Computed values

According to DFT (r2SCAN), ScCu2Al (Fm-3m) has a volume of 14.6 Å³/atom.

According to hybrid DFT (HSE06), CaCd7O8 (P-6m2) has a computed band gap of 1.35 eV.

According to DFT (r2SCAN), ordered Mg0.5Cd0.25Zn0.25O (I-42m) has a lattice thermal conductivity in its best direction at 300 K by the Boltzmann equation in r2SCAN of 25.45 W/(m K).

At the DFT (r2SCAN) level, cubic holmium pyrogermanate shows a shear modulus of 128 GPa and a Young's modulus of 323 GPa.

At the r²SCAN+rVV10 level, a (110) slab of Cs2HgAsI6 (Fm-3m) shows a surface energy of 0.19 J/m2.

According to DFT (r2SCAN), YPS (Pnma) has a magnetic moment of 0.00 μB/atom.

According to DFT (r2SCAN), Y12Ni6In (Im-3) (remark: the magnetic order is undecided) has a largest atomic moment of 0.09 μB, a magnetisation of 0.05 T and a size of the spin polarisation at Fermi level of 6 %.

At the DFT (r2SCAN) level, Ca6ZrO8 (Fm-3m) shows a lattice thermal conductivity along a at 300 K by the Boltzmann equation in r2SCAN of 7.49 W/(m K), a lattice thermal conductivity along b at 300 K by the Boltzmann equation in r2SCAN of 7.49 W/(m K), a lattice thermal conductivity along c at 300 K by the Boltzmann equation in r2SCAN of 7.49 W/(m K), a free path beyond which half of the heat is carried at 300 K by the Boltzmann equation in r2SCAN of 63.7 nm, a mean lattice thermal conductivity with one isotope of each element at 300 K by the Boltzmann equation in r2SCAN of 7.57 W/(m K) and a share of the heat-carrying phonons' scattering that is by four-phonon collisions at 300 K by the Boltzmann equation in r2SCAN of 4.2 %.

According to r²SCAN+U, a (11-1) slab of Ag2ZnMnO4 (P2/m) has a surface energy of 0.81 J/m2.

According to DFT (r2SCAN), a (150) slab of BaPdGe2 (Cmcm) has a work function of 3.39 eV.

At the DFT (r2SCAN) level, the (013) surface of ZrWMo (Imma) shows a work function of 3.92 eV.

According to DFT (r2SCAN), a (001) slab of NbSbO5 (C2/c) has a surface energy of 1.00 J/m2.